[PBEsol on r²SCAN geometries] TaN [P-6m2], dissolved Ag, rich limits set by the pure elements or spontaneous vacancies, ignoring other compounds (remark: the same calculation in r2SCAN missed its lab check; may not be converged with the cell's size; this route is in doubt): equilibrium activation energy Q for diffusion via N vacancies in the Ta-rich limit, measured from its lowest-energy site = 9.56 eV, Q (V_N mechanism, equilibrium, N-rich, from the most stable site) = 17.57 eV